{"compound": "As2 Cr1 Fe1", "space_group": "P-3m1", "method": "LDA", "remark": "doubtful: the run may have ended in a false, metastable or unconverged electronic or spin state", "density of states N(E) averaged over approximately E_F ± 0.2 eV [states/eV per atom]": 1.597, "⟨v_F⟩ [10⁵ m/s]": 1.751, "maximum spin magnetic moment on a single atom [μ_B]": 0.000}
{"compound": "Al1 Na1 Pt3", "space_group": "P6/mmm", "method": "revPBE", "remark": "doubtful", "density of states N(E) averaged over approximately E_F ± 0.2 eV [states/eV per atom]": 0.325}
{"compound": "Co2 Pd1", "space_group": "Immm", "method": "WC", "density of states N(E) averaged over approximately E_F ± 0.2 eV [states/eV per atom]": 1.101, "⟨v_F⟩ [10⁵ m/s]": 2.898, "spin polarization ratio near the Fermi energy [%]": -75.50, "maximum spin magnetic moment on a single atom [μ_B]": 1.784}
{"compound": "Ir2 Pd1 Pt3 Si3", "space_group": "Amm2", "system": "using the Co2Pt3PdSi3 cell parameters", "method": "r2SCAN", "density of states N(E) averaged over approximately E_F ± 0.2 eV [states/eV per atom]": 0.448}